ZnMn3F8 (C222)
functional: r2SCAN+U
mean atoms-in-molecules (AIM) charge on Zn: 1.50 e
mean atoms-in-molecules (AIM) charge on Mn: 1.66 e
mean atoms-in-molecules (AIM) charge on F: -0.81 e

C7H10Al3FNO12P3 (P-1)
functional: r2SCAN+rVV10
mean atoms-in-molecules (AIM) charge on F: -0.91 e

TiTa2AlC2 (P63/mmc)
functional: r2SCAN meta-GGA
mean atoms-in-molecules (AIM) charge on Ti: 1.74 e
mean atoms-in-molecules (AIM) charge on Ta: 1.10 e
mean atoms-in-molecules (AIM) charge on Al: -0.12 e
mean atoms-in-molecules (AIM) charge on C: -1.91 e

Rb2Ir3NbO12 (C2)
functional: r2SCAN meta-GGA
mean atoms-in-molecules (AIM) charge on Rb: 0.92 e
mean atoms-in-molecules (AIM) charge on Ir: 2.29 e
mean atoms-in-molecules (AIM) charge on Nb: 2.86 e
mean atoms-in-molecules (AIM) charge on O: -0.97 e

LaMgNiAl (Amm2)
functional: r2SCAN meta-GGA
mean atoms-in-molecules (AIM) charge on La: 1.10 e
mean atoms-in-molecules (AIM) charge on Mg: 1.34 e
mean atoms-in-molecules (AIM) charge on Ni: -2.37 e
mean atoms-in-molecules (AIM) charge on Al: -0.07 e

RbPd2F5 (Imma)
functional: r2SCAN meta-GGA
mean atoms-in-molecules (AIM) charge on Rb: 0.93 e
mean atoms-in-molecules (AIM) charge on Pd: 1.20 e
mean atoms-in-molecules (AIM) charge on F: -0.67 e

BaCo2P2 (I4/mmm)
functional: r2SCAN meta-GGA
mean atoms-in-molecules (AIM) charge on Ba: 1.30 e
mean atoms-in-molecules (AIM) charge on Co: 0.15 e
mean atoms-in-molecules (AIM) charge on P: -0.80 e

CsPbVSe4 (P21/m)
functional: r2SCAN+rVV10
mean atoms-in-molecules (AIM) charge on Cs: 0.81 e
mean atoms-in-molecules (AIM) charge on Pb: 1.04 e
mean atoms-in-molecules (AIM) charge on V: 1.43 e
mean atoms-in-molecules (AIM) charge on Se: -0.82 e

LiNpVO6 (P-1)
functional: r2SCAN+U
mean atoms-in-molecules (AIM) charge on Li: 0.92 e
mean atoms-in-molecules (AIM) charge on Np: 2.92 e
mean atoms-in-molecules (AIM) charge on V: 2.30 e
mean atoms-in-molecules (AIM) charge on O: -1.02 e

Sc8Ni3 (C2/m)
functional: r2SCAN meta-GGA
mean atoms-in-molecules (AIM) charge on Sc: 1.19 e
mean atoms-in-molecules (AIM) charge on Ni: -3.18 e

Y2Ni2Ga7Ge (I4mm)
functional: r2SCAN meta-GGA
mean atoms-in-molecules (AIM) charge on Y: 1.61 e
mean atoms-in-molecules (AIM) charge on Ni: -0.72 e
mean atoms-in-molecules (AIM) charge on Ga: -0.13 e
mean atoms-in-molecules (AIM) charge on Ge: -0.89 e

PrCoGe2 (Cmcm)
functional: r2SCAN meta-GGA
mean atoms-in-molecules (AIM) charge on Pr: 1.54 e
mean atoms-in-molecules (AIM) charge on Co: -0.41 e
mean atoms-in-molecules (AIM) charge on Ge: -0.56 e

Sr2Pd3SnGe4 (P-4m2)
functional: r2SCAN meta-GGA
mean atoms-in-molecules (AIM) charge on Sr: 1.40 e
mean atoms-in-molecules (AIM) charge on Pd: -0.74 e
mean atoms-in-molecules (AIM) charge on Sn: 0.18 e
mean atoms-in-molecules (AIM) charge on Ge: -0.19 e

Au2Zn4Sn (P42/mnm)
functional: r2SCAN meta-GGA
mean atoms-in-molecules (AIM) charge on Au: -0.89 e
mean atoms-in-molecules (AIM) charge on Zn: 0.33 e
mean atoms-in-molecules (AIM) charge on Sn: 0.45 e

BaSi4O9 (P-6c2)
functional: r2SCAN meta-GGA
mean atoms-in-molecules (AIM) charge on Ba: 1.70 e
mean atoms-in-molecules (AIM) charge on Si: 3.34 e
mean atoms-in-molecules (AIM) charge on O: -1.68 e

Cs2CeNp3O12 (R-3m)
functional: r2SCAN+U
mean atoms-in-molecules (AIM) charge on Cs: 0.93 e
mean atoms-in-molecules (AIM) charge on Ce: 2.46 e
mean atoms-in-molecules (AIM) charge on Np: 2.87 e
mean atoms-in-molecules (AIM) charge on O: -1.08 e